Calculated properties

Compound & Symmetry & System & measured & Theory & Remark & Result \\
\hline
MnP-type nickel monosilicide & Pnma & +3% biaxial strain in the (001) plane & - & GFN1-xTB (tight binding) & doubtful: it relaxed to a cell whose proportions differ from the given one's by over 8% & frequency of the lowest Γ-point optical mode (negative values denote imaginary frequencies) 48.23 cm-1 \\
YScAlN$_3$ (yttrium scandium aluminum nitride) & Pm & - & - & MACE-MPA-0 (machine-learned potential) & - & frequency of the lowest Γ-point optical mode (negative values denote imaginary frequencies) 111.5 cm-1 \\
SrZrC4 & C2/m & - & - & SevenNet-0 (machine-learned potential) & - & frequency of the lowest Γ-point optical mode (negative values denote imaginary frequencies) 101.9 cm-1 \\
gallium selenide & - & two-dimensional crystal, +1% uniaxial strain along a shortest lattice vector, other dimensions held & - & PET-MAD-S 1.6 (machine-learned potential) & - & frequency of the lowest Γ-point optical mode (negative values denote imaginary frequencies) 53.92 cm-1 \\
N3 O12 Rb1 Sn2 & R$\bar{3}$ & - & - & MACE-MPA-0 (machine-learned potential) & - & frequency of the lowest Γ-point optical mode (negative values denote imaginary frequencies) 60.40 cm-1 \\
ordered In$_{0.5}$Ga$_{0.5}$P$_{0.5}$Sb$_{0.5}$ & P3m1 & at 6 GPa & - & PBE+D3(BJ) & - & frequency of the lowest Γ-point optical mode (negative values denote imaginary frequencies) 33.11 cm-1 \\
alpha-germanium telluride & R3m & +1.5% biaxial strain in the (0001) plane & - & WC & - & frequency of the lowest Γ-point optical mode (negative values denote imaginary frequencies) 63.84 cm-1 \\
Al3 As2 B1 N2 & Pmm2 & - & - & SevenNet-0 (machine-learned potential) & doubtful: it relaxed to a cell whose proportions differ from the given one's by over 8% & frequency of the lowest Γ-point optical mode (negative values denote imaginary frequencies) 71.85 cm-1 \\
wurtzite magnesium oxide & - & - & - & GGA-PBEsol & - & frequency of the lowest Γ-point optical mode (negative values denote imaginary frequencies) 191.9 cm-1 \\
RbLaS2 & No. 166 & (10-10) biaxial strain, ε = +1.2% & - & r²SCAN & - & frequency of the lowest Γ-point optical mode (negative values denote imaginary frequencies) 64.80 cm-1; average high-frequency dielectric constant 4.268; long-wavelength refractive index n$_∞$ averaged over polarisation directions 2.066 \\
PbZnS$_2$ (lead zinc sulfide) & R$\bar{3}$m & - & - & MACE-MPA-0 (machine-learned potential) & - & frequency of the lowest Γ-point optical mode (negative values denote imaginary frequencies) -49.64 cm-1 \\
Au$_3$Zn intermetallic & Pm$\bar{3}$m & - & - & SevenNet-l3i5 (machine-learned potential) & - & frequency of the lowest Γ-point optical mode (negative values denote imaginary frequencies) 46.92 cm-1 \\
As2 Ga1 In2 Sb1 & Imm2 & - & - & GGA-PBEsol & - & frequency of the lowest Γ-point optical mode (negative values denote imaginary frequencies) 48.31 cm-1 \\
BiSbTe3 & - & sheet & - & LDA & - & frequency of the lowest Γ-point optical mode (negative values denote imaginary frequencies) 45.61 cm-1 \\
ordered Ge$_{0.25}$Si$_{0.75}$ & Pmc2$_1$ & +4.5% shear strain between [001] and [100] & - & GFN1-xTB (tight binding) & - & frequency of the lowest Γ-point optical mode (negative values denote imaginary frequencies) 64.46 cm-1 \\
wurtzite Si$_{0.5}$Ge$_{0.5}$ & - & - & - & PET-OMat-S (machine-learned potential) & - & frequency of the lowest Γ-point optical mode (negative values denote imaginary frequencies) 72.54 cm-1 \\
C1 Mo2 N2 Nb1 & P3m1 & - & - & SevenNet-0 (machine-learned potential) & - & frequency of the lowest Γ-point optical mode (negative values denote imaginary frequencies) 91.53 cm-1 \\
A-type lanthanum oxide & - & +2.25% shear strain between [1-100] and [11-20] & - & PET-OMAD-S (machine-learned potential) & - & frequency of the lowest Γ-point optical mode (negative values denote imaginary frequencies) 115.7 cm-1 \\
Zr$_2$PdNi intermetallic & P4/mmm & - & - & GGA-PBEsol & - & frequency of the lowest Γ-point optical mode (negative values denote imaginary frequencies) 50.98 cm-1 \\
Sr$_2$PdO$_3$ (strontium palladium oxide) & Immm & +2.4% biaxial strain in the (001) plane & - & GGA-PBE & - & frequency of the lowest Γ-point optical mode (negative values denote imaginary frequencies) -96.55 cm-1 \\
Al1 B5 N3 Sb3 & Pm & - & - & PET-OMAD-S (machine-learned potential) & - & frequency of the lowest Γ-point optical mode (negative values denote imaginary frequencies) 75.19 cm-1 \\
cubic BaZrO3 & Pm-3m & +0.8% uniaxial strain along [111] & unstrained BaZrO3 (Pm-3m): electronic permittivity = 4 & LDA & - & frequency of the lowest Γ-point optical mode (negative values denote imaginary frequencies) 97.83 cm-1; average high-frequency dielectric constant 4.931 \\
Na2PdI6 & I4/mmm & - & - & MACE-MPA-0 (machine-learned potential) & doubtful: it relaxed to a cell whose proportions differ from the given one's by over 8% & frequency of the lowest Γ-point optical mode (negative values denote imaginary frequencies) -57.66 cm-1 \\
AuCu$_5$Cl$_6$ (gold copper chloride) & P3m1 & - & - & SevenNet-0 (machine-learned potential) & - & frequency of the lowest Γ-point optical mode (negative values denote imaginary frequencies) -83.82 cm-1 \\
ordered CuIn$_{0.5}$Ga$_{0.5}$O$_2$ & P$\bar{3}$m1 & - & - & vdW-DF-C09 & - & frequency of the lowest Γ-point optical mode (negative values denote imaginary frequencies) 36.84 cm-1 \\
O6 Si2 Ti1 & C2 & +1% biaxial strain in the (100) plane & - & r²SCAN & - & frequency of the lowest Γ-point optical mode (negative values denote imaginary frequencies) 87.65 cm-1; average high-frequency dielectric constant 2.745; long-wavelength refractive index n$_∞$ averaged over polarisation directions 1.657 \\
Nb$_2$S$_5$ (niobium sulfide) & Cmmm & - & - & GGA-PBE & - & frequency of the lowest Γ-point optical mode (negative values denote imaginary frequencies) -113.7 cm-1 \\
YIn$_2$N$_3$ (yttrium indium nitride) & P$\bar{3}$m1 & - & - & PET-OMAD-S (machine-learned potential) & - & frequency of the lowest Γ-point optical mode (negative values denote imaginary frequencies) 98.18 cm-1 \\
ordered Ga$_{0.75}$Al$_{0.25}$As & P3m1 & +1.5% uniaxial strain along [0001], other dimensions held & - & GFN1-xTB (tight binding) & - & frequency of the lowest Γ-point optical mode (negative values denote imaginary frequencies) 39.71 cm-1 \\
ordered Hf$_{0.5}$Zr$_{0.5}$O$_2$ & P$\bar{4}$m2 & at 12 GPa & - & GGA-PBEsol & - & frequency of the lowest Γ-point optical mode (negative values denote imaginary frequencies) 132.1 cm-1 \\
Zn3TlPAs2 & P-6m2 & - & - & PET-OMAD-S (machine-learned potential) & - & frequency of the lowest Γ-point optical mode (negative values denote imaginary frequencies) -52.96 cm-1 \\
PbGeO2 & Cmc21 & - & - & SevenNet-l3i5 (machine-learned potential) & - & frequency of the lowest Γ-point optical mode (negative values denote imaginary frequencies) -118.9 cm-1 \\